Relaxed structures from a DFT study of these cases:
- P on C's site with added H near the interface of SiO2 on 4H-SiC(11-20)
- P on C's site near the interface of SiO2 on 4H-SiC(11-20)

They can include metastable forms and reference structures, such as a clean host or a free molecule. Learned potentials proposed many of the starting structures, and made any amorphous part.

A periodic cell (C79H5O57PSi106, charge -2), relaxed in r2SCAN:
248
Lattice="10.6618 0 0 0 10.0772 0 0.455 0.5969 26.1351" pbc="T T T"
C 8.108 2.124 0.507
Si 2.817 0.166 0.605
C 2.832 2.087 0.569
C 4.564 7.089 0.631
C 6.429 9.532 0.622
Si 8.13 0.224 0.711
Si 4.581 5.197 0.693
C 10.065 7.232 0.727
Si 6.356 7.635 0.652
C 1.098 9.523 0.738
Si 1.028 2.644 0.758
Si 6.337 2.739 0.754
C 0.945 4.542 0.757
C 6.349 4.611 0.794
Si 9.933 5.363 0.766
Si 1.19 7.68 0.87
Si 9.033 2.742 2.125
Si 0.142 0.184 2.211
Si 5.464 0.161 2.16
C 0.132 2.068 2.247
C 5.474 2.05 2.239
Si 3.709 2.68 2.17
C 3.7 4.564 2.213
C 9.042 4.633 2.245
C 7.287 7.12 2.202
Si 3.736 7.724 2.229
Si 9.064 7.783 2.222
C 3.691 9.628 2.17
C 9.032 9.67 2.214
Si 1.927 5.174 2.271
Si 7.263 5.237 2.291
C 2 7.044 2.348
Si 2.819 0.18 3.73
Si 8.148 0.208 3.749
C 2.811 2.072 3.717
C 8.15 2.101 3.7
C 4.632 7.112 3.745
C 1.047 9.621 3.74
C 6.377 9.629 3.708
Si 1.029 2.693 3.783
Si 6.368 2.695 3.77
C 1.036 4.575 3.795
C 6.368 4.585 3.79
Si 4.596 5.212 3.763
Si 9.929 5.225 3.79
C 9.935 7.127 3.76
Si 1.056 7.732 3.808
Si 6.399 7.745 3.752
Si 0.157 0.182 5.296
Si 5.487 0.18 5.275
C 0.149 2.072 5.305
C 5.485 2.074 5.294
Si 3.705 2.698 5.278
Si 9.038 2.707 5.281
C 3.71 4.588 5.29
C 9.041 4.593 5.307
Si 1.935 5.216 5.327
Si 7.264 5.221 5.323
C 1.945 7.112 5.321
C 7.277 7.117 5.285
Si 3.722 7.738 5.289
Si 9.048 7.747 5.303
C 3.712 9.626 5.258
C 9.037 9.638 5.276
Si 2.826 0.183 6.814
Si 8.155 0.187 6.829
C 2.821 2.078 6.806
C 8.151 2.081 6.815
Si 6.374 2.702 6.846
C 1.049 4.59 6.849
C 6.379 4.59 6.843
Si 4.603 5.22 6.84
C 4.611 7.114 6.806
C 9.939 7.119 6.825
Si 6.384 7.741 6.831
C 1.048 9.63 6.822
C 6.379 9.63 6.805
Si 1.043 2.703 6.854
Si 9.937 5.222 6.851
Si 1.055 7.741 6.857
C 3.718 9.628 8.327
C 0.156 2.083 8.383
C 5.489 2.079 8.372
Si 3.71 2.706 8.364
Si 9.044 2.706 8.377
C 3.719 4.592 8.361
C 9.05 4.592 8.368
Si 1.941 5.219 8.408
Si 7.275 5.223 8.39
C 1.948 7.118 8.373
C 7.272 7.118 8.356
Si 3.723 7.74 8.351
Si 9.047 7.743 8.37
C 9.046 9.633 8.35
Si 0.16 10.267 8.38
Si 5.492 10.26 8.364
C 2.816 2.074 9.866
C 8.155 2.078 9.904
Si 1.052 2.72 9.947
Si 6.378 2.703 9.936
C 1.07 4.601 9.936
C 6.389 4.595 9.912
Si 4.611 5.211 9.924
Si 9.959 5.22 9.915
C 4.614 7.111 9.866
C 9.946 7.115 9.876
Si 1.045 7.745 9.916
Si 6.391 7.744 9.911
C 1.052 9.635 9.895
C 6.388 9.63 9.886
Si 2.823 10.273 9.875
Si 8.166 10.26 9.908
Si 3.65 7.806 11.332
Si 3.704 2.671 11.424
C 3.741 4.526 11.412
C 9.051 4.592 11.424
C 1.914 7.135 11.437
C 7.327 7.122 11.416
Si 9.099 7.744 11.432
C 9.078 9.632 11.416
C 3.707 9.663 11.372
Si 5.494 10.263 11.445
C 5.494 2.074 11.465
C 10.818 2.079 11.485
Si 9.055 2.708 11.452
Si 7.275 5.222 11.467
Si 10.848 10.263 11.469
Si 1.997 5.239 11.557
C 2.78 2.042 12.898
C 6.443 9.699 12.945
C 8.164 2.068 12.981
Si 6.395 2.704 13.033
C 1.036 4.57 13.011
C 6.419 4.572 13.006
Si 4.553 5.036 13.049
Si 9.968 5.221 12.951
C 9.984 7.11 12.959
Si 6.562 7.847 12.971
C 1.06 9.632 13.003
Si 2.853 10.238 13.009
Si 8.189 10.26 12.963
Si 1.063 2.717 13.058
H 2.881 5.861 13.095
Si 1.109 7.764 13.063
P 4.545 7.177 13.187
Si 9.038 2.736 14.444
C 9.08 9.556 14.441
C 3.81 9.738 14.408
C 5.438 2.062 14.548
Si 3.604 2.5 14.479
C 9.065 4.613 14.476
Si 7.311 5.306 14.495
Si 2.087 5.359 14.467
C 7.353 7.171 14.515
Si 9.094 7.7 14.491
Si 10.796 10.201 14.545
Si 5.489 10.257 14.528
C 10.778 2.019 14.603
C 3.763 4.39 14.632
C 1.939 7.249 14.678
Si 3.576 8.156 15.208
H 8.564 9.926 15.333
H 2.894 2.049 15.684
O 1.036 4.988 15.732
O 9.801 6.92 15.801
O 6.325 9.521 15.771
O 5.588 2.672 15.887
O 6.443 5.029 15.857
Si 10.12 5.295 15.872
O 4.88 7.366 15.944
O 8.508 2.347 15.974
O 0.398 2.4 16.022
Si 5.023 4.238 15.978
Si 6.406 7.885 15.969
O 0.594 9.497 15.953
Si 1.385 8.093 16.257
O 2.875 8.56 16.686
Si 9.748 2.811 16.939
O 9.691 4.432 17.206
O 4.365 4.561 17.423
O 7.132 7.551 17.409
O 0.917 7.295 17.627
O 9.716 2.09 18.367
Si 7.102 8.139 18.91
Si 4.451 4.282 18.986
Si 1.409 7.702 19.101
O 5.641 8.839 19.054
O 8.428 9.074 19.09
O 4.018 2.774 19.321
O 3.005 7.942 19.288
O 5.986 4.454 19.462
O 0.494 8.992 19.492
O 3.608 10.372 19.561
O 3.506 5.277 19.825
Si 4.196 8.907 19.77
Si 9.281 2.191 19.908
O 7.722 2.557 20.059
Si 9.693 9.321 20.082
Si 3.265 1.69 20.215
O 1.156 6.477 20.152
O 7.233 7.112 20.159
O 1.679 1.989 20.253
O 9.593 0.768 20.578
Si 6.814 3.743 20.646
O 10.148 3.254 20.765
Si 2.354 5.671 20.884
Si 0.958 2.941 21.338
O 7.714 4.87 21.354
O 9.604 8.456 21.432
O 4.457 8.604 21.352
O 1.735 4.335 21.533
Si 7.17 6.365 21.585
O 3.705 1.707 21.775
O 5.798 3.212 21.765
O 5.644 6.376 22.136
O 3.018 6.518 22.102
Si 4.377 7.356 22.367
Si 4.966 2.172 22.647
O 0.979 2.225 22.81
O 8.082 6.972 22.781
Si 8.931 8.34 22.871
O 5.869 0.897 22.998
O 7.927 9.546 23.21
Si 7.156 0.672 23.942
O 8.055 2.026 23.917
O 4.425 7.916 23.883
O 4.504 2.876 24.016
O 10.04 3.758 24.04
O 10.116 8.272 23.979
Si 0.852 3.103 24.161
O 2.212 4.001 24.336
O 7.601 4.565 24.424
Si 8.639 3.298 24.734
Si 3.636 3.662 25.108
Si 3.975 8.362 25.356
Si 10.31 8.989 25.405
O 6.461 10.511 25.409
O 4.326 5.092 25.505
Si 7.783 5.804 25.486
O 7.467 7.43 25.455
O 0.982 9.958 25.507
O 3.875 10 25.457
O 9.164 10.13 25.523
O 0.755 2.446 25.642
H 6.02 2.911 25.721
O 9.394 5.664 25.658
O 2.487 7.751 25.681
H 1.925 5.532 26.02

A periodic cell (C79H5O57PSi106, charge -2), relaxed in r2SCAN:
248
Lattice="10.6618 0 0 0 10.0772 0 0.455 0.5969 26.1351" pbc="T T T"
C 8.106 2.124 0.506
Si 2.816 0.166 0.604
C 2.83 2.088 0.569
C 4.563 7.089 0.63
C 6.427 9.533 0.62
Si 8.128 0.224 0.71
Si 4.58 5.197 0.693
C 10.064 7.233 0.727
Si 6.355 7.636 0.651
C 1.098 9.524 0.737
Si 1.026 2.644 0.757
Si 6.336 2.739 0.754
C 0.944 4.542 0.756
C 6.348 4.611 0.794
Si 9.931 5.364 0.766
Si 1.189 7.68 0.869
Si 9.032 2.742 2.125
Si 0.141 0.184 2.21
Si 5.462 0.161 2.16
C 0.131 2.068 2.246
C 5.473 2.051 2.239
Si 3.708 2.68 2.17
C 3.699 4.564 2.214
C 9.04 4.633 2.245
C 7.286 7.121 2.201
Si 3.735 7.724 2.23
Si 9.063 7.783 2.222
C 3.69 9.628 2.17
C 9.03 9.671 2.212
Si 1.926 5.174 2.269
Si 7.262 5.237 2.292
C 1.999 7.044 2.345
Si 2.819 0.18 3.729
Si 8.146 0.208 3.748
C 2.81 2.073 3.717
C 8.149 2.101 3.699
C 4.631 7.112 3.746
C 1.046 9.622 3.738
C 6.376 9.629 3.708
Si 1.028 2.693 3.782
Si 6.367 2.696 3.77
C 1.035 4.575 3.793
C 6.367 4.586 3.791
Si 4.595 5.213 3.765
Si 9.928 5.225 3.79
C 9.934 7.127 3.759
Si 1.055 7.732 3.805
Si 6.398 7.745 3.753
Si 0.156 0.181 5.295
Si 5.486 0.18 5.275
C 0.149 2.072 5.303
C 5.484 2.074 5.295
Si 3.705 2.698 5.28
Si 9.037 2.707 5.281
C 3.709 4.588 5.293
C 9.039 4.593 5.307
Si 1.934 5.216 5.324
Si 7.263 5.222 5.324
C 1.944 7.112 5.316
C 7.275 7.118 5.286
Si 3.721 7.738 5.291
Si 9.046 7.747 5.302
C 3.711 9.627 5.256
C 9.036 9.638 5.275
Si 2.827 0.181 6.813
Si 8.154 0.186 6.828
C 2.822 2.078 6.808
C 8.15 2.081 6.814
Si 6.373 2.701 6.847
C 1.048 4.588 6.846
C 6.378 4.59 6.845
Si 4.603 5.223 6.845
Si 9.935 5.224 6.849
C 4.609 7.116 6.81
C 9.938 7.12 6.824
Si 6.381 7.742 6.833
C 1.048 9.63 6.818
C 6.379 9.631 6.805
Si 1.043 2.699 6.852
Si 1.056 7.742 6.851
C 3.717 9.63 8.324
C 9.046 9.632 8.348
C 0.154 2.075 8.378
C 5.491 2.08 8.376
Si 3.712 2.708 8.367
Si 9.043 2.703 8.376
C 3.722 4.595 8.371
C 9.047 4.591 8.368
Si 1.945 5.223 8.393
Si 7.271 5.226 8.391
C 1.948 7.118 8.361
C 7.269 7.119 8.358
Si 3.726 7.74 8.365
Si 9.042 7.744 8.37
Si 0.16 10.26 8.379
Si 5.491 10.259 8.367
C 2.817 2.081 9.868
C 8.16 2.081 9.907
Si 1.049 2.703 9.936
Si 6.381 2.704 9.938
C 1.057 4.579 9.909
C 6.393 4.597 9.921
Si 4.612 5.231 9.936
Si 9.952 5.224 9.909
C 4.609 7.121 9.888
C 9.943 7.115 9.872
Si 1.044 7.739 9.904
Si 6.384 7.746 9.918
C 1.052 9.636 9.9
C 6.394 9.633 9.885
Si 2.828 10.276 9.872
Si 8.167 10.258 9.906
C 3.728 9.684 11.343
Si 3.699 2.659 11.44
C 3.726 4.541 11.439
C 9.077 4.597 11.439
C 1.901 7.074 11.382
C 7.34 7.124 11.421
Si 9.123 7.748 11.446
Si 3.61 7.826 11.394
C 9.073 9.636 11.413
Si 5.495 10.262 11.439
C 5.499 2.08 11.469
C 10.827 2.102 11.489
Si 9.065 2.712 11.453
Si 1.96 5.21 11.461
Si 7.299 5.229 11.464
Si 10.838 10.278 11.477
C 2.787 2.009 12.903
H 2.813 8.394 12.943
C 6.433 9.682 12.95
C 8.172 2.061 12.979
Si 6.408 2.689 13.032
C 1.129 4.621 13.035
C 6.448 4.56 13.008
Si 4.623 5.005 13.034
Si 10.012 5.258 12.96
C 10.033 7.13 12.965
Si 1.254 7.818 13.04
Si 6.569 7.826 12.976
C 0.998 9.685 13.008
Si 2.844 10.134 13.009
Si 8.188 10.247 12.967
Si 1.096 2.717 13.069
P 4.551 7.147 13.209
Si 9.044 2.731 14.44
C 5.442 2.066 14.544
Si 3.604 2.473 14.466
C 9.086 4.611 14.472
Si 7.333 5.311 14.496
C 7.377 7.171 14.519
Si 9.124 7.706 14.479
C 9.069 9.56 14.459
C 3.813 9.748 14.466
Si 10.781 10.207 14.546
Si 5.49 10.253 14.542
C 10.782 2.027 14.619
C 3.746 4.411 14.601
Si 2.05 5.324 14.605
C 1.991 7.19 14.706
Si 3.616 8.148 15.262
H 8.532 9.91 15.346
H 2.898 2.074 15.692
O 1.005 4.942 15.812
O 6.449 5.027 15.847
O 9.815 6.914 15.805
O 6.345 9.52 15.779
O 5.56 2.69 15.88
Si 10.081 5.288 15.901
O 0.612 9.462 15.928
O 8.489 2.345 15.963
O 0.378 2.402 16.046
Si 5.016 4.26 15.965
O 4.916 7.355 15.992
Si 6.441 7.887 15.98
Si 1.399 8.064 16.262
O 2.88 8.535 16.722
Si 9.714 2.801 16.947
O 9.633 4.424 17.224
O 4.354 4.574 17.41
O 7.174 7.554 17.416
O 0.914 7.281 17.637
O 9.684 2.076 18.372
Si 7.111 8.141 18.916
Si 4.447 4.287 18.974
O 5.639 8.82 19.047
Si 1.404 7.7 19.109
O 8.422 9.094 19.108
O 4 2.782 19.307
O 2.997 7.945 19.308
O 5.986 4.442 19.445
O 0.489 8.992 19.492
O 3.626 10.376 19.552
O 3.512 5.288 19.817
Si 4.199 8.905 19.771
Si 9.274 2.189 19.92
O 7.715 2.547 20.082
Si 9.694 9.327 20.094
Si 3.265 1.689 20.206
O 1.676 1.976 20.25
O 1.153 6.473 20.159
O 7.244 7.113 20.164
O 9.604 0.773 20.596
Si 6.805 3.743 20.646
O 10.152 3.259 20.756
Si 2.36 5.671 20.882
Si 0.961 2.937 21.332
O 7.71 4.869 21.349
O 9.607 8.455 21.438
O 4.464 8.608 21.353
O 1.75 4.326 21.521
Si 7.173 6.365 21.588
O 3.705 1.706 21.767
O 5.78 3.227 21.762
O 5.647 6.378 22.135
O 3.023 6.517 22.1
Si 4.38 7.358 22.366
Si 4.961 2.175 22.644
O 0.978 2.228 22.807
O 8.087 6.968 22.785
Si 8.931 8.339 22.876
O 5.872 0.905 22.991
O 7.924 9.544 23.21
Si 7.155 0.674 23.94
O 8.057 2.027 23.916
O 4.426 7.917 23.883
O 4.498 2.873 24.015
O 10.039 3.759 24.038
O 10.116 8.272 23.982
Si 0.851 3.104 24.159
O 2.21 4.003 24.334
O 7.599 4.565 24.423
Si 8.639 3.299 24.735
Si 3.633 3.663 25.107
Si 3.974 8.362 25.356
Si 10.309 8.99 25.407
O 6.46 10.512 25.406
O 4.325 5.092 25.504
Si 7.782 5.804 25.486
O 7.465 7.43 25.454
O 0.981 9.959 25.506
O 3.874 10 25.456
O 9.162 10.131 25.522
O 0.754 2.446 25.639
H 6.018 2.912 25.72
O 9.392 5.663 25.657
O 2.486 7.751 25.679
H 1.923 5.533 26.019

A periodic cell (C79H5O57PSi106, charge +1, net moment 1 μB), relaxed in r2SCAN:
248
Lattice="10.6618 0 0 0 10.0772 0 0.455 0.5969 26.1351" pbc="T T T"
C 8.11 2.12 0.505
Si 2.817 0.165 0.598
C 2.835 2.084 0.569
C 4.566 7.086 0.634
Si 6.358 7.632 0.645
C 6.43 9.528 0.617
Si 8.131 0.222 0.7
Si 6.34 2.735 0.747
Si 4.583 5.194 0.686
C 10.065 7.229 0.725
C 1.1 9.52 0.735
Si 1.033 2.643 0.755
C 0.949 4.539 0.757
C 6.35 4.607 0.792
Si 9.936 5.36 0.756
Si 1.19 7.677 0.864
Si 5.465 0.16 2.149
Si 9.036 2.739 2.112
Si 0.143 0.182 2.2
C 5.477 2.048 2.241
Si 3.714 2.678 2.16
C 3.702 4.562 2.216
C 9.044 4.63 2.245
C 7.289 7.118 2.204
Si 3.737 7.722 2.222
Si 9.064 7.781 2.211
C 3.692 9.626 2.172
C 9.033 9.668 2.212
C 0.135 2.066 2.251
Si 1.93 5.173 2.262
Si 7.266 5.234 2.281
C 2.002 7.043 2.349
Si 2.821 0.179 3.718
Si 8.149 0.207 3.736
C 2.814 2.071 3.721
C 8.154 2.099 3.703
C 4.633 7.109 3.749
Si 6.401 7.743 3.74
C 1.049 9.62 3.742
C 6.379 9.627 3.71
Si 1.033 2.692 3.773
Si 6.373 2.694 3.759
C 1.038 4.573 3.798
C 6.37 4.583 3.793
Si 4.599 5.21 3.752
Si 9.931 5.224 3.778
C 9.937 7.125 3.763
Si 1.056 7.731 3.796
Si 0.158 0.181 5.281
Si 5.49 0.18 5.259
C 0.153 2.071 5.31
C 5.489 2.072 5.299
Si 3.711 2.696 5.264
Si 9.042 2.706 5.267
C 3.713 4.586 5.296
C 9.044 4.592 5.311
Si 1.938 5.215 5.311
Si 7.268 5.22 5.309
C 1.946 7.111 5.325
C 7.278 7.116 5.29
Si 3.723 7.737 5.272
Si 9.049 7.746 5.288
C 3.715 9.625 5.263
C 9.04 9.637 5.279
Si 2.829 0.183 6.795
Si 8.158 0.187 6.812
C 2.826 2.077 6.813
C 8.156 2.08 6.821
Si 1.047 2.7 6.838
Si 6.38 2.7 6.83
Si 4.609 5.218 6.825
Si 9.938 5.222 6.835
C 4.614 7.112 6.81
C 9.94 7.119 6.831
Si 1.054 7.742 6.839
Si 6.387 7.742 6.815
C 1.051 9.63 6.827
C 6.383 9.629 6.81
C 1.052 4.588 6.854
C 6.382 4.589 6.85
Si 3.718 2.704 8.344
Si 3.722 7.741 8.321
C 3.723 9.628 8.334
Si 5.5 10.261 8.345
C 0.16 2.08 8.39
C 5.496 2.079 8.381
Si 9.047 2.704 8.361
C 3.724 4.591 8.376
C 9.052 4.591 8.376
Si 1.946 5.22 8.379
Si 7.277 5.222 8.373
C 1.949 7.118 8.38
C 7.275 7.117 8.364
Si 9.049 7.745 8.353
C 9.048 9.632 8.356
Si 0.161 10.265 8.361
Si 2.823 10.279 9.845
C 2.821 2.079 9.873
C 8.165 2.081 9.916
Si 1.049 2.707 9.928
Si 6.389 2.701 9.919
C 1.062 4.592 9.928
C 6.397 4.595 9.929
Si 4.619 5.209 9.911
Si 9.948 5.221 9.9
C 4.624 7.11 9.865
C 9.945 7.115 9.886
Si 1.04 7.746 9.896
Si 6.405 7.747 9.895
C 1.055 9.637 9.905
C 6.394 9.631 9.894
Si 8.176 10.263 9.892
Si 3.619 7.814 11.253
Si 3.705 2.661 11.408
Si 9.062 2.709 11.447
C 3.723 4.543 11.447
C 1.92 7.117 11.441
C 7.334 7.118 11.433
Si 9.122 7.75 11.431
C 9.083 9.635 11.423
C 3.706 9.666 11.378
Si 5.509 10.269 11.42
C 5.496 2.078 11.475
C 10.831 2.093 11.508
C 9.077 4.596 11.451
Si 1.956 5.215 11.463
Si 7.297 5.215 11.458
Si 10.849 10.269 11.458
C 2.789 2.045 12.912
Si 2.804 10.266 12.937
C 8.169 2.068 12.991
Si 6.411 2.677 13.029
C 1.129 4.634 13.047
C 6.436 4.559 13.027
Si 9.994 5.24 12.968
P 4.589 7.062 13.044
C 10.011 7.122 12.981
Si 6.623 7.839 12.988
C 1.063 9.625 13.015
C 6.446 9.69 12.956
Si 8.208 10.264 12.955
Si 1.069 2.736 13.068
Si 4.601 4.903 13.056
Si 1.132 7.753 13.052
H 4.323 8.909 13.484
C 3.919 9.577 14.262
C 9.071 9.565 14.447
Si 3.612 2.507 14.477
Si 9.043 2.735 14.458
C 9.084 4.619 14.49
Si 7.331 5.298 14.52
C 7.372 7.167 14.535
Si 9.117 7.712 14.507
Si 10.782 10.212 14.541
C 10.789 2.034 14.614
C 5.437 2.059 14.571
C 3.736 4.398 14.644
Si 2.045 5.308 14.611
Si 5.595 10.271 14.551
C 2.045 7.203 14.664
Si 3.547 8.169 15.348
H 8.57 9.942 15.347
H 2.945 1.899 15.647
O 1.012 4.977 15.821
O 9.853 6.935 15.807
O 4.878 7.339 15.829
O 6.311 9.502 15.814
O 5.563 2.688 15.889
O 6.434 5.042 15.862
Si 10.081 5.289 15.93
O 0.587 9.458 15.918
O 8.505 2.334 15.97
O 0.391 2.41 16.028
Si 5.02 4.256 16.032
Si 6.428 7.858 16.002
Si 1.357 8.078 16.301
O 2.839 8.679 16.702
Si 9.729 2.785 16.975
O 9.64 4.415 17.229
O 4.329 4.583 17.434
O 7.1 7.494 17.423
O 0.973 7.239 17.629
O 9.719 2.05 18.375
Si 4.428 4.277 19.021
Si 7.073 8.099 18.95
O 5.605 8.782 19.018
Si 1.397 7.673 19.148
O 8.398 9.034 19.072
O 3.933 2.784 19.298
O 2.982 7.962 19.266
O 5.982 4.406 19.423
O 0.437 8.943 19.444
O 3.65 10.374 19.553
O 3.52 5.313 19.837
Si 4.187 8.894 19.795
Si 9.272 2.158 19.931
O 7.717 2.538 20.029
Si 9.654 9.277 20.09
Si 3.247 1.672 20.228
O 1.154 6.443 20.171
O 7.204 7.076 20.181
O 1.652 1.913 20.265
O 9.564 0.724 20.574
Si 6.807 3.716 20.636
O 10.148 3.217 20.77
Si 2.356 5.639 20.918
O 7.705 4.842 21.342
Si 0.955 2.888 21.353
O 9.581 8.403 21.424
O 4.452 8.564 21.355
O 1.76 4.275 21.506
Si 7.156 6.327 21.618
O 5.773 3.187 21.73
O 3.693 1.698 21.778
O 5.626 6.333 22.148
O 3.001 6.497 22.129
Si 4.37 7.324 22.391
Si 4.961 2.158 22.649
O 0.974 2.193 22.826
O 8.07 6.946 22.799
Si 8.922 8.316 22.881
O 5.866 0.884 22.99
O 7.925 9.532 23.198
Si 7.154 0.659 23.935
O 8.05 2.017 23.911
O 4.434 7.906 23.891
O 4.513 2.879 24.011
O 10.04 3.746 24.034
O 10.118 8.261 23.973
Si 0.848 3.086 24.169
O 2.209 3.985 24.333
O 7.596 4.557 24.421
Si 8.637 3.29 24.723
Si 3.637 3.659 25.101
Si 3.977 8.359 25.359
Si 10.313 8.984 25.397
O 6.461 10.501 25.404
O 4.323 5.09 25.505
Si 7.785 5.798 25.479
O 7.471 7.426 25.456
O 0.986 9.953 25.507
O 3.879 9.997 25.458
O 9.165 10.124 25.518
O 0.749 2.439 25.654
H 6.016 2.899 25.722
O 9.395 5.654 25.654
O 2.491 7.744 25.685
H 1.93 5.528 26.02

A periodic cell (C79H5O57PSi106), relaxed in r2SCAN:
248
Lattice="10.6618 0 0 0 10.0772 0 0.455 0.5969 26.1351" pbc="T T T"
C 8.112 2.13 0.503
Si 2.821 0.175 0.598
C 2.834 2.094 0.57
C 4.569 7.095 0.633
Si 6.361 7.641 0.646
C 6.434 9.537 0.617
Si 8.134 0.231 0.702
Si 6.342 2.745 0.746
Si 4.585 5.203 0.686
C 10.069 7.24 0.726
C 1.103 9.531 0.735
Si 1.032 2.653 0.756
C 0.95 4.549 0.755
C 6.352 4.617 0.79
Si 9.937 5.371 0.758
Si 1.194 7.687 0.866
Si 5.467 0.17 2.148
Si 9.037 2.75 2.114
Si 0.145 0.193 2.202
C 0.135 2.076 2.248
C 5.477 2.058 2.236
Si 3.714 2.689 2.162
C 3.703 4.572 2.212
C 9.045 4.64 2.242
C 7.291 7.127 2.201
Si 3.739 7.732 2.223
Si 9.067 7.791 2.214
C 3.695 9.636 2.167
C 9.036 9.678 2.21
Si 1.93 5.183 2.262
Si 7.267 5.244 2.282
C 2.004 7.053 2.348
Si 2.822 0.189 3.716
Si 8.15 0.217 3.736
C 2.814 2.081 3.716
C 8.153 2.11 3.698
C 4.635 7.12 3.745
Si 6.402 7.753 3.741
C 1.05 9.63 3.738
C 6.381 9.637 3.703
Si 1.032 2.703 3.774
Si 6.371 2.704 3.758
C 1.038 4.584 3.794
C 6.37 4.594 3.788
Si 4.599 5.221 3.753
Si 9.931 5.234 3.78
C 9.938 7.135 3.76
Si 1.058 7.741 3.798
Si 0.159 0.191 5.281
Si 5.49 0.19 5.256
C 0.151 2.082 5.304
C 5.487 2.083 5.292
Si 3.708 2.708 5.265
Si 9.04 2.716 5.268
C 3.711 4.597 5.291
C 9.042 4.603 5.306
Si 1.936 5.226 5.314
Si 7.266 5.23 5.311
C 1.947 7.122 5.323
C 7.279 7.126 5.285
Si 3.724 7.747 5.274
Si 9.05 7.756 5.29
C 3.715 9.636 5.252
C 9.041 9.647 5.272
Si 2.829 0.194 6.788
Si 8.158 0.198 6.81
C 2.822 2.088 6.806
C 8.152 2.091 6.813
Si 1.044 2.712 6.839
Si 6.376 2.712 6.829
C 1.048 4.599 6.848
C 6.378 4.601 6.843
Si 4.604 5.23 6.828
Si 9.935 5.232 6.838
C 4.614 7.124 6.805
C 9.941 7.129 6.826
Si 1.056 7.752 6.844
Si 6.387 7.752 6.815
C 1.052 9.64 6.819
C 6.384 9.64 6.797
Si 5.499 0.196 8.335
Si 3.71 2.722 8.345
Si 3.724 7.75 8.326
C 3.723 9.641 8.313
C 9.05 9.642 8.344
Si 0.161 0.198 8.36
C 0.155 2.091 8.383
C 5.489 2.091 8.37
Si 9.043 2.716 8.361
C 3.716 4.605 8.367
C 9.044 4.603 8.369
Si 1.936 5.229 8.388
Si 7.27 5.233 8.376
C 1.949 7.127 8.379
C 7.275 7.128 8.355
Si 9.05 7.755 8.355
Si 2.82 0.23 9.82
C 2.812 2.105 9.867
C 8.157 2.091 9.905
Si 1.04 2.725 9.93
Si 6.381 2.717 9.914
C 1.047 4.608 9.927
C 6.384 4.607 9.918
Si 4.605 5.212 9.92
Si 9.935 5.232 9.905
C 4.624 7.113 9.862
C 9.947 7.127 9.881
Si 1.045 7.753 9.905
Si 6.402 7.756 9.891
C 1.061 9.645 9.892
C 6.4 9.641 9.87
Si 8.18 10.274 9.885
Si 3.631 7.836 11.244
C 3.714 9.687 11.305
Si 3.706 2.68 11.42
Si 9.046 2.728 11.444
C 3.719 4.561 11.442
C 9.038 4.608 11.438
C 7.331 7.127 11.416
Si 9.116 7.754 11.428
C 9.095 9.646 11.408
Si 5.517 10.287 11.393
C 5.488 2.092 11.456
C 10.815 2.086 11.496
Si 1.952 5.221 11.491
Si 7.25 5.229 11.471
C 1.922 7.128 11.452
Si 10.858 10.27 11.452
C 2.792 1.982 12.912
C 6.507 9.725 12.892
Si 2.849 10.167 12.895
Si 8.225 10.309 12.931
C 8.137 2.118 12.984
Si 6.344 2.721 13.027
C 1.063 4.579 13.019
C 6.317 4.643 13.03
Si 9.963 5.222 12.961
C 9.99 7.113 12.979
Si 6.65 7.883 12.955
C 1.071 9.613 13.018
Si 1.057 2.705 13.06
Si 4.387 5.108 13.143
Si 1.116 7.74 13.08
H 2.951 5.857 13.2
P 4.553 7.517 13.182
C 4.03 9.202 14.069
C 9.059 9.569 14.422
C 5.388 1.971 14.547
Si 3.585 2.476 14.481
Si 9.021 2.756 14.452
C 9.042 4.63 14.482
Si 2.052 5.311 14.537
Si 7.28 5.302 14.504
C 7.338 7.17 14.535
Si 9.089 7.708 14.506
Si 5.596 10.166 14.454
Si 10.77 10.215 14.536
C 10.764 2.03 14.604
C 3.72 4.33 14.718
C 1.97 7.209 14.73
H 8.56 9.958 15.318
Si 3.529 8.075 15.394
H 2.92 1.804 15.623
O 0.985 4.965 15.76
O 9.818 6.942 15.815
O 6.279 9.471 15.781
O 5.566 2.578 15.878
O 6.422 4.976 15.861
Si 10.073 5.295 15.902
O 0.532 9.492 15.944
O 8.493 2.342 15.968
O 0.379 2.395 16.023
Si 5.025 4.155 16.035
O 4.854 7.299 15.997
Si 6.402 7.835 16.017
Si 1.324 8.114 16.288
O 2.81 8.756 16.669
Si 9.724 2.795 16.959
O 9.641 4.421 17.215
O 7.133 7.507 17.427
O 4.374 4.495 17.459
O 0.976 7.276 17.636
O 9.703 2.065 18.369
Si 7.117 8.103 18.948
Si 4.466 4.257 19.041
O 5.657 8.807 19.044
Si 1.439 7.689 19.137
O 8.451 9.027 19.079
O 3.034 7.948 19.239
O 3.992 2.767 19.366
O 6.013 4.418 19.463
O 0.502 8.968 19.48
O 3.656 10.361 19.572
O 3.545 5.3 19.838
Si 4.222 8.89 19.789
Si 9.284 2.164 19.926
O 7.727 2.526 20.076
Si 9.703 9.288 20.093
O 1.193 6.462 20.168
O 7.24 7.076 20.183
Si 3.266 1.657 20.255
O 1.674 1.919 20.273
O 9.598 0.735 20.575
Si 6.825 3.713 20.671
O 10.164 3.229 20.757
Si 2.382 5.641 20.91
Si 0.967 2.899 21.346
O 7.727 4.84 21.375
O 9.617 8.416 21.431
O 4.469 8.559 21.355
O 1.77 4.286 21.506
Si 7.183 6.332 21.62
O 3.699 1.673 21.811
O 5.779 3.193 21.76
O 3.03 6.487 22.131
O 5.656 6.344 22.16
Si 4.391 7.324 22.392
Si 4.968 2.152 22.666
O 0.976 2.207 22.823
O 8.098 6.956 22.8
Si 8.946 8.327 22.879
O 5.882 0.882 22.996
O 7.947 9.541 23.196
Si 7.173 0.664 23.937
O 8.062 2.026 23.911
O 4.44 7.913 23.892
O 4.516 2.87 24.028
O 10.045 3.761 24.035
O 10.135 8.271 23.978
Si 0.852 3.099 24.166
O 2.216 3.995 24.331
O 7.601 4.566 24.421
Si 8.643 3.301 24.726
Si 3.639 3.666 25.106
Si 3.981 8.369 25.359
Si 10.318 8.995 25.401
O 6.471 10.507 25.402
O 4.327 5.097 25.503
Si 7.787 5.809 25.479
O 7.471 7.436 25.453
O 0.988 9.966 25.507
O 3.882 10.007 25.455
O 9.167 10.133 25.517
O 0.753 2.451 25.649
H 6.022 2.91 25.719
O 9.397 5.668 25.653
O 2.493 7.756 25.683
H 1.93 5.539 26.017
